Simulation summary

r²SCAN gives CuNi3Sr3 [Cmcm] a width of hyperbolic range of 0.00 eV and a mean interband ε2 from 800 to 2500 nm of 28.
r²SCAN predicts that Pb3Sr2 [P4/mbm] has a width of hyperbolic range of 0.00 eV and a mean interband ε2 from 800 to 2500 nm of 22.
r²SCAN predicts that GaMn [I4/mmm] has a width of hyperbolic range of 0.00 eV and a mean interband ε2 from 800 to 2500 nm of 27.
r²SCAN predicts that In5Rh2Sc4 [P2/m] has a width of hyperbolic range of 0.00 eV and a mean interband ε2 from 800 to 2500 nm of 43.